Calculated properties

manganese rhodium germanide Mn₃Rh₄Ge (I4/mmm, No. 139)
functional: DFT-r2SCAN
ε_2^inter(0.5 eV): 36
ε_2^inter(0.75 eV): 27
ε_2^inter(1 eV): 28
ε_2^inter(1.25 eV): 28
ε_2^inter(1.5 eV): 27
ε_2^inter(2 eV): 19

La-Cu-Zn compound La₂Cu₃Zn₂ (Cmcm, No. 63)
functional: DFT-r2SCAN
ε_2^inter(3 eV): 10
ε_2^inter(5 eV): 6.5

Ba2Ag5Au12 (R-3m)
functional: DFT-r2SCAN
ε_2^inter(0.5 eV): 117
ε_2^inter(0.75 eV): 51
ε_2^inter(1 eV): 27
ε_2^inter(1.25 eV): 20
ε_2^inter(1.5 eV): 17
ε_2^inter(2 eV): 9.8

La3CoGe (P21/m)
functional: DFT-r2SCAN
ε_2^inter(3 eV): 15
ε_2^inter(5 eV): 6.8